1. melilite-type Ba2CoO7Si2, non-spin-polarized: GGA-PBE calculated band-gap energy 0.00 eV